Relaxed structures from a DFT study of these cases:
- a 2-atom Re cluster on α-cristobalite SiO2(101) with 2.4 OSiMe3 and 2.4 OH per nm²
- a single Re adatom on α-cristobalite SiO2(101) with 2.4 OSiMe3 and 2.4 OH per nm²
- a 3-atom Re cluster on α-cristobalite SiO2(101) with 2.4 OSiMe3 and 2.4 OH per nm²
- a 4-atom Re cluster on α-cristobalite SiO2(101) with 2.4 OSiMe3 and 2.4 OH per nm²
- a 5-atom Re cluster on α-cristobalite SiO2(101) with 2.4 OSiMe3 and 2.4 OH per nm²
- a 6-atom Re cluster on α-cristobalite SiO2(101) with 2.4 OSiMe3 and 2.4 OH per nm²

They can include metastable forms and reference structures, such as a clean host or a free molecule. Learned potentials proposed many of the starting structures, and made any amorphous part.

A slab (C12H48O64Re2Si36, net moment 2 μB), relaxed in PBEsol with the first 40 atoms held:
162
Lattice="12.8567 0 0 -2.0524 12.6918 0 0 0 30.6" pbc="T T F"
H 7.08 2.814 2
H 3.353 5.987 2
H -0.375 9.16 2
H 8.755 12.333 2
H 1.73 0.184 2.474
H 10.859 3.357 2.474
H 7.132 6.53 2.474
H 3.405 9.703 2.474
O 5.86 1.102 3.332
O 2.133 4.275 3.332
O 11.262 7.448 3.332
O 7.535 10.621 3.332
Si 6.589 2.542 3.355
Si 2.862 5.715 3.355
Si -0.866 8.888 3.355
Si 8.264 12.061 3.355
Si 2.254 0.294 3.843
O 9.266 0.518 3.774
Si 11.383 3.467 3.843
O 5.539 3.691 3.774
Si 7.656 6.64 3.843
O 1.812 6.864 3.774
Si 3.929 9.813 3.843
O 10.942 10.037 3.774
O 0 2.816 3.898
O 9.129 5.989 3.898
O 5.402 9.162 3.898
O 1.675 12.335 3.898
Si 5.232 0.017 4.345
O 2.383 1.84 4.29
Si 1.505 3.19 4.345
O 11.512 5.013 4.29
Si 10.634 6.363 4.345
O 7.785 8.186 4.29
Si 6.907 9.536 4.345
O 4.058 11.358 4.29
O 7.806 2.577 4.414
O 4.078 5.75 4.414
O 0.351 8.923 4.414
O 9.48 12.096 4.414
Si 9.106 1.722 4.849
O 10.419 2.67 4.883
Si 5.378 4.891 4.863
O 6.688 5.845 4.881
Si 1.649 8.062 4.851
O 2.957 9.02 4.884
Si 10.779 11.237 4.863
O -0.764 12.187 4.882
O 5.292 0.633 5.848
O 10.698 6.99 5.843
O 1.548 3.803 5.854
O 6.928 10.133 5.869
O 8.877 1.141 6.341
O 1.41 7.444 6.326
O 5.167 4.311 6.361
O 10.554 10.678 6.371
O 9.527 5.097 7.216
Si 4.822 0.225 7.34
O 0.468 1.87 7.259
Si 10.227 6.557 7.334
O 5.808 8.273 7.336
O 2.123 11.428 7.276
Si 1.1 3.363 7.35
Si 6.502 9.732 7.39
O 11.064 0.599 7.736
O 3.597 6.923 7.739
Si 9.577 1.224 7.799
O 7.32 3.77 7.815
Si 2.087 7.487 7.797
O -0.141 10.158 7.801
O 3.707 1.268 7.869
O -0.04 4.365 7.926
Si 5.816 4.374 7.851
O 9.132 7.616 7.88
Si -1.66 10.716 7.861
O 5.436 10.809 7.99
Si 12.537 0.934 8.332
Si 8.825 4.119 8.309
Si 1.371 10.42 8.296
O 6.068 0.286 8.379
O 9.675 2.738 8.373
O 2.343 3.431 8.387
O 5.9 5.886 8.436
O 11.476 6.563 8.364
Si 5.049 7.276 8.381
O 2.128 9.008 8.362
O 7.765 9.775 8.406
O -1.579 12.217 8.487
O 8.682 0.343 8.817
O 4.933 3.449 8.844
O 1.225 6.563 8.797
Si 3.597 2.531 8.894
Si -0.127 5.674 8.89
Si 9.005 8.859 8.919
O 10.344 9.78 8.863
Si 5.295 12.13 8.906
O 12.492 1.606 9.811
O 8.888 4.748 9.809
O 1.319 11.125 9.817
H 12.251 2.546 9.882
O 5.002 7.86 9.883
H 8.382 5.562 9.98
H 0.7 11.865 9.987
H 4.416 8.626 10.17
O 3.374 1.947 10.378
O -0.307 5.197 10.421
O 8.804 8.295 10.408
H 7.574 2.406 10.491
O 5.121 11.915 10.551
H 0.123 8.236 10.817
H 11.199 8.027 10.926
Re 3.195 10.951 10.861
H 8.035 12.184 11.019
H 10.052 1.254 11.181
H 6.033 1.915 11.238
H 6.49 6.407 11.264
H 6.208 9.691 11.314
C 7.121 1.967 11.393
C -0.704 7.858 11.445
H 3.662 4.829 11.535
C 9.699 0.316 11.636
H 0.865 3.27 11.709
Si 7.836 0.295 11.776
Si -0.359 6.079 11.861
Si 8.097 8.178 11.923
Si 3.186 2.416 11.982
H 5.136 3.935 11.974
H 7.952 5.666 12.026
H 0.875 1.544 12.137
H 2.063 6.529 12.096
C 7.254 6.52 12.052
H 7.319 2.66 12.228
C 4.064 4.047 12.198
C 6.903 9.568 12.157
C 1.361 2.513 12.335
Re 3.125 9.411 12.251
H 7.45 10.51 12.31
H 10.238 5.173 12.386
H -0.693 8.469 12.361
H 4.009 0.111 12.536
H 10.152 0.231 12.637
C 1.288 6.061 12.729
C 11.219 5.189 12.886
H 11.541 4.142 13.022
H 1.629 5.062 13.032
H 6.722 6.468 13.018
H 6.278 9.384 13.047
C 3.954 1.097 13.053
H 9.963 9.288 13.141
H 3.972 4.412 13.234
C 9.399 8.348 13.248
H 4.982 1.363 13.344
H 10.113 7.514 13.267
H 1.191 2.772 13.393
H 4.185 12.214 13.527
C 5.269 12.386 13.454
H 1.199 6.683 13.637
H 5.775 11.446 13.716
H 11.102 5.634 13.887
H 3.369 0.958 13.977
H 7.617 0.466 14.188
H 8.884 8.376 14.223

A slab (C12H48O64Re2Si36, net moment 2 μB), relaxed in rev-vdW-DF2 with the first 40 atoms held:
162
Lattice="12.8567 0 0 -2.0524 12.6918 0 0 0 30.6" pbc="T T F"
H 7.08 2.814 2
H 3.353 5.987 2
H -0.375 9.16 2
H 8.755 12.333 2
H 1.73 0.184 2.474
H 10.859 3.357 2.474
H 7.132 6.53 2.474
H 3.405 9.703 2.474
O 5.86 1.102 3.332
O 2.133 4.275 3.332
O 11.262 7.448 3.332
O 7.535 10.621 3.332
Si 6.589 2.542 3.355
Si 2.862 5.715 3.355
Si -0.866 8.888 3.355
Si 8.264 12.061 3.355
Si 2.254 0.294 3.843
O 9.266 0.518 3.774
Si 11.383 3.467 3.843
O 5.539 3.691 3.774
Si 7.656 6.64 3.843
O 1.812 6.864 3.774
Si 3.929 9.813 3.843
O 10.942 10.037 3.774
O 0 2.816 3.898
O 9.129 5.989 3.898
O 5.402 9.162 3.898
O 1.675 12.335 3.898
Si 5.232 0.017 4.345
O 2.383 1.84 4.29
Si 1.505 3.19 4.345
O 11.512 5.013 4.29
Si 10.634 6.363 4.345
O 7.785 8.186 4.29
Si 6.907 9.536 4.345
O 4.058 11.358 4.29
O 7.806 2.577 4.414
O 4.078 5.75 4.414
O 0.351 8.923 4.414
O 9.48 12.096 4.414
Si 9.106 1.721 4.851
O 10.421 2.671 4.893
Si 5.377 4.889 4.87
O 6.69 5.845 4.891
Si 1.647 8.058 4.857
O 2.959 9.018 4.894
Si 10.777 11.233 4.87
O -0.763 12.185 4.893
O 10.707 7.005 5.838
O 5.298 0.64 5.85
O 1.551 3.814 5.854
O 6.915 10.135 5.876
O 8.87 1.125 6.338
O 1.398 7.419 6.325
O 5.167 4.294 6.367
O 10.533 10.651 6.369
O 9.494 5.125 7.205
O 2.032 11.454 7.233
Si 4.77 0.239 7.328
O 0.415 1.906 7.253
Si 1.067 3.397 7.348
Si 10.196 6.59 7.321
O 5.755 8.283 7.344
Si 6.452 9.745 7.394
O 11.049 0.555 7.756
Si 9.571 1.217 7.796
O 3.656 1.303 7.825
O 7.32 3.738 7.838
O 3.577 6.866 7.755
Si 2.082 7.48 7.798
O 9.091 7.669 7.815
O -0.18 10.075 7.812
O -0.069 4.428 7.889
Si 5.816 4.358 7.861
Si -1.682 10.697 7.864
O 5.375 10.831 7.975
Si 12.534 0.922 8.323
O 9.706 2.743 8.345
Si 8.833 4.119 8.305
O 2.179 9.03 8.298
Si 1.339 10.4 8.254
O 5.983 0.269 8.415
O 2.296 3.457 8.41
O 5.917 5.881 8.43
O 11.423 6.607 8.382
Si 5.03 7.254 8.391
O 7.695 9.79 8.442
O -1.54 12.219 8.437
O 8.63 0.377 8.808
O 1.181 6.62 8.824
Si 3.557 2.54 8.888
O 4.905 3.45 8.851
Si -0.168 5.713 8.89
Si 8.954 8.868 8.911
O 10.282 9.816 8.886
Si 5.252 12.149 8.909
O 12.504 1.569 9.817
O 8.917 4.746 9.809
O 1.351 11.068 9.794
H 12.177 2.479 9.926
O 4.961 7.828 9.9
H 8.46 5.588 9.982
H 0.784 11.845 9.982
H 4.382 8.599 10.176
O 3.342 1.922 10.365
H 7.564 2.412 10.418
O -0.352 5.213 10.416
O 8.767 8.216 10.371
O 5.109 11.909 10.552
H 0.099 8.252 10.787
H 11.178 8.062 10.869
Re 3.19 10.825 10.993
H 8.051 12.237 10.954
H 10.045 1.307 11.133
H 6.022 1.91 11.142
H 6.251 9.703 11.107
C 7.104 1.985 11.32
H 3.573 4.877 11.322
H 6.499 6.319 11.326
C -0.739 7.894 11.409
C 9.712 0.359 11.581
Si 7.841 0.323 11.744
H 0.799 3.262 11.664
H 5.067 4.046 11.803
Si 3.151 2.485 11.947
Si -0.427 6.106 11.855
Si 8.055 8.183 11.897
C 3.997 4.153 12.036
C 6.841 9.574 12.021
H 0.869 1.553 12.145
H 7.271 2.7 12.143
H 7.968 5.68 12.142
H 2.015 6.453 12.124
C 7.245 6.51 12.113
H 7.37 10.512 12.242
C 1.32 2.542 12.309
H 10.142 5.235 12.347
H -0.737 8.519 12.314
Re 3.041 9.434 12.533
H 10.179 0.273 12.575
H 3.893 0.224 12.723
C 1.202 6.077 12.767
H 6.118 9.384 12.831
C 11.116 5.229 12.857
H 11.417 4.176 12.985
H 3.914 4.592 13.042
H 9.873 9.428 13.041
C 3.95 1.258 13.109
H 6.706 6.501 13.074
H 1.484 5.094 13.158
C 9.34 8.481 13.224
H 5.01 1.486 13.283
H 10.082 7.682 13.329
H 1.146 2.826 13.359
C 5.318 12.475 13.463
H 1.121 6.772 13.62
H 4.24 12.318 13.588
H 5.829 11.551 13.759
H 10.995 5.664 13.861
H 7.695 0.588 14.147
H 3.441 1.28 14.085
H 8.811 8.58 14.185

A slab (C12H48O64Re3Si36, net moment 1 μB), relaxed in r2SCAN+rVV10 with the first 40 atoms held:
163
Lattice="12.8567 0 0 -2.0524 12.6918 0 0 0 30.6" pbc="T T F"
H 7.08 2.814 2
H 3.353 5.987 2
H -0.375 9.16 2
H 8.755 12.333 2
H 1.73 0.184 2.474
H 10.859 3.357 2.474
H 7.132 6.53 2.474
H 3.405 9.703 2.474
O 5.86 1.102 3.332
O 2.133 4.275 3.332
O 11.262 7.448 3.332
O 7.535 10.621 3.332
Si 6.589 2.542 3.355
Si 2.862 5.715 3.355
Si -0.866 8.888 3.355
Si 8.264 12.061 3.355
Si 2.254 0.294 3.843
O 9.266 0.518 3.774
Si 11.383 3.467 3.843
O 5.539 3.691 3.774
Si 7.656 6.64 3.843
O 1.812 6.864 3.774
Si 3.929 9.813 3.843
O 10.942 10.037 3.774
O 0 2.816 3.898
O 9.129 5.989 3.898
O 5.402 9.162 3.898
O 1.675 12.335 3.898
Si 5.232 0.017 4.345
O 2.383 1.84 4.29
Si 1.505 3.19 4.345
O 11.512 5.013 4.29
Si 10.634 6.363 4.345
O 7.785 8.186 4.29
Si 6.907 9.536 4.345
O 4.058 11.358 4.29
O 7.806 2.577 4.414
O 4.078 5.75 4.414
O 0.351 8.923 4.414
O 9.48 12.096 4.414
Si 9.101 1.723 4.833
Si 5.378 4.892 4.85
Si 1.647 8.067 4.842
O 10.413 2.667 4.869
O 6.682 5.846 4.867
O 2.957 9.013 4.867
Si 10.78 11.233 4.852
O -0.779 12.199 4.87
O 5.264 0.638 5.835
O 1.538 3.812 5.842
O 10.678 7.004 5.829
O 6.952 10.154 5.847
O 8.855 1.127 6.306
O 5.196 4.299 6.34
O 1.414 7.476 6.323
O 10.6 10.621 6.337
O 9.582 5.092 7.215
O 5.776 8.291 7.238
Si 4.801 0.254 7.338
O 0.436 1.972 7.332
Si 10.203 6.582 7.312
Si 6.469 9.749 7.339
O 2.064 11.484 7.289
Si 1.114 3.448 7.354
O 11.055 0.592 7.645
O 3.58 6.91 7.711
Si 9.556 1.191 7.75
O 3.728 1.346 7.846
O 7.36 3.798 7.81
Si 5.852 4.376 7.817
Si 2.109 7.571 7.777
O 9.073 7.598 7.85
Si -1.631 10.647 7.83
O 0.009 4.494 7.9
O -0.122 10.092 7.871
O 5.383 10.806 7.896
Si 12.52 0.887 8.218
O 6.082 0.304 8.318
O 9.703 2.702 8.303
Si 8.877 4.094 8.281
O 11.456 6.655 8.331
Si 5.056 7.269 8.267
O 2.248 9.088 8.306
O 2.369 3.505 8.355
O 5.919 5.906 8.352
O 7.702 9.75 8.385
Si 1.385 10.469 8.36
O -1.589 12.194 8.353
O 8.69 0.303 8.76
O 4.959 3.494 8.82
Si -0.128 5.803 8.842
O 1.196 6.724 8.805
O 10.308 9.736 8.791
Si 5.277 12.116 8.847
Si 3.615 2.592 8.869
Si 8.952 8.85 8.879
O 12.454 1.403 9.804
O 9.001 4.685 9.782
O 5.016 7.877 9.771
O 1.465 11.126 9.822
H 4.615 8.741 9.911
H 12.108 2.272 10.042
H 8.409 5.391 10.061
O 3.363 2.087 10.361
O -0.337 5.349 10.375
O 8.76 8.292 10.371
H 0.678 11.174 10.421
O 5.101 11.7 10.384
H 7.47 2.145 10.65
H 6.633 6.053 10.793
H 5.8 1.671 10.97
H -0.095 8.439 10.983
H 11.003 7.973 11.102
H 6.415 9.873 11.136
H 9.716 0.639 11.31
Re -1.912 12.503 11.287
C 6.811 1.663 11.378
H 0.995 3.673 11.398
H 3.951 4.979 11.355
H 2.088 6.851 11.562
C -0.866 7.907 11.576
C 7.17 6.277 11.718
H 5.305 3.958 11.82
Si -0.244 6.146 11.823
Si 7.908 7.99 11.774
Si 5.358 12.631 11.757
Si 3.203 2.666 11.912
H 7.891 5.485 11.934
Re -1.287 10.254 11.877
C 4.265 4.194 12.048
C 6.583 9.261 12.021
C 9.228 0.093 12.123
C 1.412 3.055 12.194
H 7.722 11.85 12.246
H 0.848 2.113 12.255
H 6.823 2.279 12.28
H 5.636 8.783 12.28
C 1.501 6.437 12.387
H 6.418 6.226 12.51
H 10.511 5.152 12.598
H -0.88 8.286 12.628
H 2.014 5.554 12.755
H 6.861 9.928 12.837
H 3.36 11.646 12.811
H 3.185 0.421 12.891
H 9.377 0.677 13.035
C 11.525 5.216 13
H 4.775 1.177 13.138
C 3.703 1.358 13.12
H 1.27 3.564 13.15
H 11.89 4.197 13.133
H 4.231 4.612 13.058
C 4.397 11.806 13.116
H 1.494 7.185 13.186
H 9.813 7.289 13.246
C 9.034 8.05 13.25
H 9.504 9.034 13.369
H 4.827 10.836 13.363
Re -1.737 11.865 13.372
H 11.478 5.69 13.983
H 4.391 12.409 14.027
H 3.395 1.655 14.127
H 8.414 7.873 14.135

A slab (C12H48O64Re3Si36, net moment 1 μB), relaxed in r2SCAN+rVV10 with the first 40 atoms held:
163
Lattice="12.8567 0 0 -2.0524 12.6918 0 0 0 30.6" pbc="T T F"
H 7.08 2.814 2
H 3.353 5.987 2
H -0.375 9.16 2
H 8.755 12.333 2
H 1.73 0.184 2.474
H 10.859 3.357 2.474
H 7.132 6.53 2.474
H 3.405 9.703 2.474
O 5.86 1.102 3.332
O 2.133 4.275 3.332
O 11.262 7.448 3.332
O 7.535 10.621 3.332
Si 6.589 2.542 3.355
Si 2.862 5.715 3.355
Si -0.866 8.888 3.355
Si 8.264 12.061 3.355
Si 2.254 0.294 3.843
O 9.266 0.518 3.774
Si 11.383 3.467 3.843
O 5.539 3.691 3.774
Si 7.656 6.64 3.843
O 1.812 6.864 3.774
Si 3.929 9.813 3.843
O 10.942 10.037 3.774
O 0 2.816 3.898
O 9.129 5.989 3.898
O 5.402 9.162 3.898
O 1.675 12.335 3.898
Si 5.232 0.017 4.345
O 2.383 1.84 4.29
Si 1.505 3.19 4.345
O 11.512 5.013 4.29
Si 10.634 6.363 4.345
O 7.785 8.186 4.29
Si 6.907 9.536 4.345
O 4.058 11.358 4.29
O 7.806 2.577 4.414
O 4.078 5.75 4.414
O 0.351 8.923 4.414
O 9.48 12.096 4.414
Si 9.108 1.728 4.826
Si 5.375 4.892 4.847
Si 10.771 11.235 4.847
O 10.414 2.674 4.864
O 6.682 5.842 4.864
Si 1.65 8.062 4.85
O 2.95 9.024 4.866
O -0.772 12.181 4.868
O 1.569 3.811 5.839
O 10.677 7.003 5.828
O 5.286 0.6 5.858
O 6.912 10.145 5.854
O 8.902 1.142 6.304
O 5.172 4.281 6.326
O 1.469 7.456 6.333
O 10.504 10.648 6.327
O 0.554 1.849 7.227
O 9.534 5.085 7.173
Si 1.143 3.351 7.326
Si 10.215 6.546 7.305
O 5.823 8.252 7.281
O 2.111 11.426 7.328
Si 4.856 0.198 7.36
Si 6.493 9.715 7.36
O -0.165 10.071 7.622
O 11.132 0.628 7.651
Si 9.639 1.217 7.731
O 7.349 3.727 7.744
Si 5.853 4.34 7.791
O 3.614 6.945 7.826
Si 2.103 7.493 7.823
Si -1.663 10.66 7.785
O 3.753 1.238 7.908
O -0.012 4.33 7.889
O 9.127 7.579 7.889
O 5.429 10.764 7.994
Si 8.844 4.086 8.245
Si 1.287 10.386 8.238
Si 12.607 0.892 8.257
O 9.712 2.724 8.315
O 2.391 3.426 8.347
O 5.952 5.856 8.332
O 11.484 6.533 8.296
O 7.774 9.762 8.341
O 6.116 0.236 8.371
Si 5.115 7.251 8.354
O 2.093 9.015 8.382
O -1.541 12.165 8.373
O 8.758 0.306 8.706
O 4.975 3.435 8.794
Si -0.132 5.646 8.824
O 1.212 6.536 8.76
O 10.349 9.745 8.806
Si 3.637 2.536 8.874
Si 8.996 8.854 8.878
Si 5.371 12.116 8.864
O 12.582 1.524 9.749
O 8.878 4.721 9.739
O 1.037 11.061 9.743
O 5.222 7.837 9.838
H 0.932 12.025 9.759
H 12.235 2.412 9.878
H 8.316 5.482 9.918
H 7.368 2.344 10.309
O -0.363 5.173 10.346
H 4.513 8.357 10.336
O 3.41 2.004 10.372
O 8.745 8.341 10.371
H -0.315 8.194 10.518
O 5.378 11.902 10.481
H 9.985 1.378 10.933
H 10.855 7.81 10.908
H 6.313 9.693 10.991
H 5.911 1.751 11.11
H 3.675 4.998 11.078
H 6.582 6.287 11.146
C 6.978 1.927 11.24
C -0.983 7.792 11.286
H 8.209 12.404 11.432
H 0.909 3.385 11.549
H 1.939 6.484 11.482
H 5.154 4.19 11.584
Si 7.856 0.354 11.669
C 9.7 0.62 11.664
Si -0.421 6.09 11.74
Re 1.934 10.326 11.68
C 4.1 4.333 11.835
Si 8.006 8.188 11.849
Re 4.103 10.541 11.801
Si 3.258 2.668 11.9
H 7.12 2.682 12.018
C 7.253 6.494 11.982
C 6.741 9.54 11.986
H 8.007 5.707 12.058
Re 2.743 8.331 12.095
H -0.908 8.465 12.143
H 1.003 1.747 12.194
C 1.436 2.749 12.261
H 7.209 10.462 12.334
C 1.326 6.259 12.396
H 10.32 5.096 12.497
H 10.026 0.97 12.648
H 5.935 9.244 12.686
H 4.29 0.562 12.75
H 4.06 4.851 12.797
C 11.329 5.168 12.911
H 1.755 5.378 12.869
H 6.644 6.446 12.89
C 4.088 1.565 13.149
H 11.701 4.152 13.058
H 1.341 7.097 13.138
H 9.793 9.368 13.104
C 9.237 8.435 13.222
H 1.251 3.127 13.27
H 9.954 7.62 13.312
C 5.247 12.281 13.274
H 4.536 11.337 13.423
H 5.04 1.987 13.476
H 6.726 0.334 13.83
H 11.269 5.65 13.889
H 6.111 11.989 13.878
H 3.457 1.444 14.033
H 8.685 8.497 14.165

A slab (C12H48O64Re3Si36, net moment 1 μB), relaxed in r2SCAN+rVV10 with the first 40 atoms held:
163
Lattice="12.8567 0 0 -2.0524 12.6918 0 0 0 30.6" pbc="T T F"
H 7.08 2.814 2
H 3.353 5.987 2
H -0.375 9.16 2
H 8.755 12.333 2
H 1.73 0.184 2.474
H 10.859 3.357 2.474
H 7.132 6.53 2.474
H 3.405 9.703 2.474
O 5.86 1.102 3.332
O 2.133 4.275 3.332
O 11.262 7.448 3.332
O 7.535 10.621 3.332
Si 6.589 2.542 3.355
Si 2.862 5.715 3.355
Si -0.866 8.888 3.355
Si 8.264 12.061 3.355
Si 2.254 0.294 3.843
O 9.266 0.518 3.774
Si 11.383 3.467 3.843
O 5.539 3.691 3.774
Si 7.656 6.64 3.843
O 1.812 6.864 3.774
Si 3.929 9.813 3.843
O 10.942 10.037 3.774
O 0 2.816 3.898
O 9.129 5.989 3.898
O 5.402 9.162 3.898
O 1.675 12.335 3.898
Si 5.232 0.017 4.345
O 2.383 1.84 4.29
Si 1.505 3.19 4.345
O 11.512 5.013 4.29
Si 10.634 6.363 4.345
O 7.785 8.186 4.29
Si 6.907 9.536 4.345
O 4.058 11.358 4.29
O 7.806 2.577 4.414
O 4.078 5.75 4.414
O 0.351 8.923 4.414
O 9.48 12.096 4.414
Si 9.107 1.728 4.825
Si 5.375 4.891 4.849
Si 10.771 11.235 4.849
O 10.413 2.674 4.865
O 6.682 5.841 4.865
Si 1.65 8.063 4.85
O 2.95 9.024 4.866
O -0.772 12.181 4.868
O 1.565 3.812 5.839
O 10.678 7.006 5.826
O 5.292 0.598 5.858
O 6.913 10.148 5.853
O 8.891 1.142 6.302
O 5.166 4.28 6.328
O 1.47 7.461 6.334
O 10.504 10.652 6.33
O 0.513 1.87 7.228
O 9.481 5.11 7.154
Si 1.113 3.368 7.322
Si 10.181 6.561 7.294
O 5.774 8.282 7.272
O 2.066 11.46 7.335
Si 4.831 0.222 7.356
Si 6.465 9.735 7.356
O 11.101 0.627 7.667
Si 9.616 1.238 7.733
O -0.191 10.078 7.671
O 7.32 3.727 7.776
Si 5.83 4.356 7.801
Si 2.084 7.513 7.832
O 9.096 7.613 7.848
Si -1.69 10.674 7.801
O 3.739 1.292 7.862
O -0.039 4.362 7.864
O 3.589 6.95 7.865
O 5.412 10.809 7.966
Si 8.822 4.105 8.24
Si 12.577 0.908 8.264
O 9.706 2.752 8.292
O 5.944 5.88 8.314
O 11.43 6.539 8.309
Si 1.269 10.409 8.256
O 6.07 0.253 8.396
O 2.346 3.444 8.362
Si 5.1 7.271 8.358
O 2.085 9.041 8.373
O 7.727 9.769 8.364
O -1.57 12.182 8.38
O 8.713 0.359 8.718
O 4.929 3.48 8.815
Si -0.168 5.665 8.816
O 1.163 6.575 8.761
O 10.305 9.766 8.814
Si 3.605 2.558 8.865
Si 8.962 8.86 8.872
Si 5.342 12.143 8.863
O 8.883 4.744 9.731
O 12.549 1.551 9.75
O 5.241 7.855 9.839
O 1.044 11.081 9.768
H 1.027 12.05 9.808
H 12.269 2.465 9.864
H 8.311 5.494 9.923
O 3.373 1.974 10.344
O -0.383 5.173 10.336
H 4.535 8.38 10.344
H 7.521 2.402 10.416
O 8.726 8.303 10.354
H -0.318 8.2 10.528
O 5.368 11.901 10.477
H 10.078 1.219 10.923
H 10.856 7.807 10.926
H 6.444 9.804 10.954
H 6.008 1.789 11.09
H 6.558 6.232 11.128
C 7.07 1.932 11.293
H 3.786 4.885 11.255
C -0.979 7.791 11.298
H 1.954 6.447 11.447
H 0.905 3.457 11.546
H 8.206 12.246 11.469
Si 7.896 0.318 11.679
C 9.749 0.499 11.673
Si -0.415 6.084 11.735
Re 1.944 10.289 11.684
H 5.197 3.99 11.803
Si 7.977 8.146 11.828
Re 4.114 10.513 11.79
Si 3.194 2.552 11.904
C 4.136 4.16 11.996
H 7.983 5.664 12.049
C 7.228 6.449 11.962
C 6.716 9.505 11.968
H 0.877 1.781 12.088
H 7.174 2.63 12.127
Re 2.766 8.293 12.071
C 1.374 2.744 12.225
H -0.902 8.456 12.161
C 1.345 6.228 12.365
H 10.328 5.107 12.516
H 5.81 9.137 12.505
H 7.138 10.355 12.504
H 10.09 0.857 12.649
H 4.761 0.791 12.725
H 1.766 5.338 12.829
C 11.342 5.17 12.918
H 6.616 6.408 12.869
H 4.049 4.625 12.982
C 3.862 1.291 13.09
H 11.705 4.149 13.063
H 1.381 7.059 13.115
H 9.747 9.329 13.102
C 9.203 8.388 13.206
H 3.132 0.498 13.274
H 1.195 3.071 13.253
H 9.931 7.581 13.286
C 5.265 12.252 13.283
H 4.56 11.306 13.42
H 6.743 0.308 13.834
H 11.297 5.654 13.896
H 6.125 11.964 13.894
H 4.085 1.756 14.055
H 8.648 8.43 14.148

A slab (C12H48O64Re3Si36, net moment 1 μB), relaxed in r2SCAN+rVV10 with the first 40 atoms held:
163
Lattice="12.8567 0 0 -2.0524 12.6918 0 0 0 30.6" pbc="T T F"
H 7.08 2.814 2
H 3.353 5.987 2
H -0.375 9.16 2
H 8.755 12.333 2
H 1.73 0.184 2.474
H 10.859 3.357 2.474
H 7.132 6.53 2.474
H 3.405 9.703 2.474
O 5.86 1.102 3.332
O 2.133 4.275 3.332
O 11.262 7.448 3.332
O 7.535 10.621 3.332
Si 6.589 2.542 3.355
Si 2.862 5.715 3.355
Si -0.866 8.888 3.355
Si 8.264 12.061 3.355
Si 2.254 0.294 3.843
O 9.266 0.518 3.774
Si 11.383 3.467 3.843
O 5.539 3.691 3.774
Si 7.656 6.64 3.843
O 1.812 6.864 3.774
Si 3.929 9.813 3.843
O 10.942 10.037 3.774
O 0 2.816 3.898
O 9.129 5.989 3.898
O 5.402 9.162 3.898
O 1.675 12.335 3.898
Si 5.232 0.017 4.345
O 2.383 1.84 4.29
Si 1.505 3.19 4.345
O 11.512 5.013 4.29
Si 10.634 6.363 4.345
O 7.785 8.186 4.29
Si 6.907 9.536 4.345
O 4.058 11.358 4.29
O 7.806 2.577 4.414
O 4.078 5.75 4.414
O 0.351 8.923 4.414
O 9.48 12.096 4.414
Si 9.105 1.726 4.828
Si 5.378 4.894 4.848
Si 1.646 8.069 4.84
O 10.413 2.672 4.866
O 6.682 5.846 4.864
O 2.957 9.013 4.864
Si 10.776 11.229 4.853
O -0.782 12.195 4.867
O 5.263 0.648 5.828
O 10.7 7.005 5.826
O 6.924 10.165 5.848
O 1.534 3.764 5.856
O 8.895 1.131 6.304
O 5.192 4.321 6.345
O 1.416 7.484 6.323
O 10.583 10.591 6.325
O 9.553 5.156 7.238
Si 4.762 0.302 7.326
Si 10.203 6.633 7.313
O 5.753 8.339 7.273
Si 6.448 9.795 7.35
O 2.009 11.544 7.295
Si 1.101 3.506 7.384
O 0.395 2.059 7.535
O 11.054 0.591 7.738
O 3.566 6.935 7.725
Si 9.57 1.232 7.758
O 3.713 1.435 7.794
O 7.351 3.835 7.809
Si 5.848 4.419 7.82
O 0.03 4.627 7.814
Si 2.103 7.617 7.777
O 9.088 7.695 7.791
O -0.126 10.061 7.816
Si -1.615 10.674 7.804
O 5.369 10.854 7.926
O -1.518 12.234 8.221
O 6.033 0.345 8.32
Si 12.521 0.878 8.325
O 9.696 2.753 8.281
Si 8.865 4.137 8.29
O 5.917 5.951 8.35
Si 5.035 7.303 8.287
O 2.27 9.144 8.268
Si 1.354 10.494 8.347
O 2.367 3.594 8.376
O 11.429 6.707 8.363
O 7.697 9.815 8.38
O 8.649 0.373 8.741
Si 3.607 2.653 8.85
O 4.955 3.547 8.832
Si -0.13 5.865 8.835
O 1.172 6.821 8.827
O 10.307 9.813 8.817
Si 5.244 12.184 8.842
Si 8.951 8.911 8.854
O 8.955 4.715 9.802
O 4.973 7.904 9.795
O 1.362 11.132 9.816
O 12.31 1.288 9.932
H 4.456 8.705 9.931
H 8.366 5.432 10.055
H -0.031 2.015 10.311
O 3.356 2.103 10.328
O -0.298 5.32 10.342
O 8.76 8.3 10.324
H 7.425 2.361 10.41
H 0.535 11.021 10.386
O 5.098 11.868 10.415
H -0.2 8.326 10.749
H 6.573 6.216 10.798
H 10.924 7.803 10.877
H 5.86 1.841 11.026
H 6.293 9.84 11.033
H 7.828 12.191 11.031
H 9.788 1.297 11.058
C 6.922 1.901 11.263
H 3.762 5.011 11.349
H 0.91 3.529 11.38
C -0.969 7.852 11.391
Re -1.44 10.214 11.494
Re 10.081 12.31 11.461
Si 7.629 0.22 11.63
C 9.514 0.383 11.589
C 7.085 6.441 11.734
H 5.179 4.08 11.82
Si -0.355 6.124 11.791
H 2.005 6.804 11.794
Si 7.929 8.108 11.761
Si 3.173 2.652 11.884
C 4.124 4.247 12.042
H 7.773 5.629 11.985
C 6.744 9.512 11.967
H 0.87 1.887 12.139
H 7.051 2.571 12.118
C 1.347 2.879 12.145
H 10.349 5.105 12.395
H -1.015 8.376 12.384
H 7.289 10.355 12.401
C 1.324 6.377 12.535
H 6.309 6.435 12.506
H 9.95 0.389 12.596
H 3.434 0.371 12.738
H 5.938 9.239 12.652
C 11.334 5.167 12.865
H 1.776 5.469 12.926
H 11.702 4.146 12.986
H 4.883 1.327 13.114
C 3.795 1.355 13.054
H 1.118 3.316 13.12
H 4.055 4.657 13.052
Re -1.421 11.686 13.101
H 9.792 7.31 13.227
C 9.063 8.12 13.231
H 3.928 11.914 13.155
C 4.968 12.233 13.245
H 9.594 9.072 13.341
H 1.242 7.098 13.354
H 5.558 11.382 13.58
H 11.223 5.605 13.858
H 7.07 0.309 14.021
H 3.411 1.541 14.061
H 8.435 7.983 14.119
